[r²SCAN] amorphous In-Ga-Zn oxide (In:Ga:Zn = 3:2:1), O atom (bonded to 2 In and 1 Ga; 3.33 Å from the defect) at interstitial H (charge -1; as H on metal; nearest metals In at 1.8 Å, Ga at 2.4 Å, Ga at 2.9 Å, In at 2.9 Å and Zn at 3.0 Å) (remark: not checked against measurements; a learned potential made the glass; usually not the lowest form at this charge; without the cell's charged background, about 0.2 eV higher per unit of positive charge; with the core hole its sign may differ): initial-state contribution to the O 1s binding energy shift from the average over O atoms in the defect-free film = -0.86 eV, change in the atom's initial-state O 1s binding energy on introducing the defect = 0.06 eV
[r²SCAN] amorphous In-Ga oxide (In:Ga = 1:2), O atom (bonded to 2 In and 1 Ga; 2.83 Å from the defect) at interstitial H (charge -1; as H on metal; nearest metals Ga at 1.6 Å, Ga at 2.0 Å, Ga at 2.9 Å, Ga at 3.0 Å and In at 3.1 Å) (remark: not checked against measurements; a learned potential made the glass; usually not the lowest form at this charge; without the cell's charged background, about 0.2 eV higher per unit of positive charge; with the core hole its sign may differ): initial-state contribution to the O 1s binding energy shift from the average over O atoms in the defect-free film = -0.56 eV, change in the atom's initial-state O 1s binding energy on introducing the defect = -0.01 eV